Calculations on the reaction O-H* + Mo(PhEt)2 → O-Mo(PhEt)(PhEt·H)* (Mo(PhEt)2 = bis(ethylbenzene)molybdenum) at a full inhibitor layer of acetylacetone (enol) (bound by Hacac + OH* → C5H7O2* + H2O; 3.6 per nm²), less one molecule per cell, on amorphous Al2O3 surface with an OH density of 7.2 nm⁻² (1.11 nm² cell, gas at 10 Pa) with transition-state theory on optB88-vdW//r2SCAN+rVV10 (remark: not checked against measurements; a lower path may exist; an unconfirmed saddle; crowded by its periodic images; one patch of a glass that a learned potential made; the product can fall back, so it assumes a further step that takes 1 s; the slab has a lower form; with estimated vibrations) yield a log10(r_net / s⁻¹) per site at 150 °C, competing reactions neglected of -29.6, a log10(r_net / s⁻¹) per site at 250 °C, competing reactions neglected of -27.1 and a log10(r_net / s⁻¹) per site at 350 °C, competing reactions neglected of -25.3.
With transition-state theory on r2SCAN+rVV10, we obtain for the reaction O-H* + MoCl5 → O-MoCl4* + HCl at a full inhibitor layer of phenylphosphonic acid (bound by PhPO3H2 + OH* → PC6H6O3* + H2O; 3.4 per nm²), less one molecule per cell, on amorphous SiO2 surface with an OH density of 4.1 nm⁻² (1.45 nm² cell, gas at 10 Pa) (remark: not checked against measurements; from a constrained structure, not a true saddle; one patch of a glass that a learned potential made; the slab has a lower form; with estimated vibrations) a log10(r_net / s⁻¹) per site at 250 °C, competing reactions neglected of -8.7, a log10(r_net / s⁻¹) per site at 400 °C, competing reactions neglected of -4.2 and a log10(r_net / s⁻¹) per site at 550 °C, competing reactions neglected of -3.3.
With transition-state theory on HSE06-D3(BJ)//r2SCAN+rVV10, we obtain for the reaction N-H* + AlHMe2 → N-AlHMe* + CH4 (AlHMe2 = hydridodimethylaluminium) on NH2/NH-terminated amorphous Si3N4 (4.3 NH2/nm², 4.3 NH/nm²) (1.16 nm² cell, gas at 10 Pa) (remark: r2SCAN+rVV10 missed its lab check on sticking probabilities; a higher saddle may lie on the way; its edge-sharing tetrahedra may be unusually reactive; one patch of a glass that a learned potential made; the slab has a lower form; with estimated vibrations) a log10(r_net / s⁻¹) per site at 150 °C, competing reactions neglected of -0.7, a log10(r_net / s⁻¹) per site at 250 °C, competing reactions neglected of 1.9, a log10(r_net / s⁻¹) per site at 350 °C, competing reactions neglected of 3.5 and a log10(r_net / s⁻¹) per site at 450 °C, competing reactions neglected of 3.5.
Calculations on the reaction CoCp(CO)2 → C7H4CoO2* + H* (by C-H scission; CoCp(CO)2 = dicarbonyl(cyclopentadienyl)cobalt) at a full inhibitor layer of acetylacetone (enol) (bound by Hacac → C5H7O2* + ½ H2; 2.5 per nm²) on clean Ru(0001) (1.57 nm² cell, gas at 10 Pa) with transition-state theory on optB88-vdW//r2SCAN+rVV10 (remark: not checked against measurements; assumes that the H is carried off; the inhibitors move aside, over an unknown barrier; with estimated vibrations) yield a log10(r_net / s⁻¹) per site at 150 °C, competing reactions neglected of -5.7, a log10(r_net / s⁻¹) per site at 250 °C, competing reactions neglected of -4.9 and a log10(r_net / s⁻¹) per site at 350 °C, competing reactions neglected of -4.4.
Calculations on the reaction Ru(tmm)(CO)3 → Ru(tmm)(CO)2* + CO (Ru(tmm)(CO)3 = tricarbonyl(trimethylenemethane)ruthenium) at a full inhibitor layer of butylphosphonic acid (bound by BuPO3H2 + OH* → PC4H10O3* + H2O; 3.3 per nm²), less one molecule per cell, on amorphous HfO2 surface with an OH density of 6.7 nm⁻² (1.19 nm² cell, gas at 10 Pa) with transition-state theory on rev-vdW-DF2//r2SCAN+rVV10 (remark: not checked against measurements; an unconfirmed saddle; one patch of a glass that a learned potential made; with estimated vibrations) yield a log10(r_net / s⁻¹) per site at 150 °C, competing reactions neglected of -18.2, a log10(r_net / s⁻¹) per site at 250 °C, competing reactions neglected of -14.8 and a log10(r_net / s⁻¹) per site at 350 °C, competing reactions neglected of -12.5.
Calculations on the reaction Mo(cht)(CO)3 → C10H7MoO3* + H* (by C-H scission; Mo(cht)(CO)3 = tricarbonyl(cycloheptatriene)molybdenum) on clean W(110) (1.13 nm² cell, gas at 10 Pa) with transition-state theory on rev-vdW-DF2//r2SCAN+rVV10 (remark: this method missed its lab check on sticking probabilities; the adsorbed molecule has a nearly broken bond) yield a log10(r_net / s⁻¹) per site at 150 °C, competing reactions neglected of 4.2, a log10(r_net / s⁻¹) per site at 250 °C, competing reactions neglected of 4.1, a log10(r_net / s⁻¹) per site at 350 °C, competing reactions neglected of 4.1 and a log10(r_net / s⁻¹) per site at 450 °C, competing reactions neglected of 4.1.
With transition-state theory on rev-vdW-DF2//r2SCAN+rVV10, we obtain for the reaction Ru(tmm)(CO)3 → Ru(tmm)(CO)2* + CO* (Ru(tmm)(CO)3 = tricarbonyl(trimethylenemethane)ruthenium) at a full inhibitor layer of hexafluoroacetylacetone (enol) (bound by Hhfac → C5HO2F6* + ½ H2; 2.7 per nm²) on bare Cu(111) (1.48 nm² cell, gas at 10 Pa) (remark: not checked against measurements; a higher saddle may lie on the way; a product has no bond to the surface, and might desorb; from a constrained structure, not a true saddle; the inhibitors move aside, over an unknown barrier; the product can fall back, so it assumes a further step that takes 1 s; with estimated vibrations) a log10(r_net / s⁻¹) per site at 150 °C, competing reactions neglected of -25.9, a log10(r_net / s⁻¹) per site at 250 °C, competing reactions neglected of -23.3 and a log10(r_net / s⁻¹) per site at 350 °C, competing reactions neglected of -21.7.
Calculations on the reaction AlMe2(OiPr) → AlMe(OiPr)* + Me* (AlMe2(OiPr) = isopropoxodimethylaluminium) on bare TiN(100) (1.16 nm² cell, gas at 10 Pa) with transition-state theory on rev-vdW-DF2//r2SCAN+rVV10 (remark: this method missed its lab check on sticking probabilities; the product can fall back, so it assumes a further step that takes 1 s; with estimated vibrations) yield a log10(r_net / s⁻¹) per site at 150 °C, competing reactions neglected of -16.4, a log10(r_net / s⁻¹) per site at 250 °C, competing reactions neglected of -13.4, a log10(r_net / s⁻¹) per site at 350 °C, competing reactions neglected of -11.3 and a log10(r_net / s⁻¹) per site at 450 °C, competing reactions neglected of -10.0.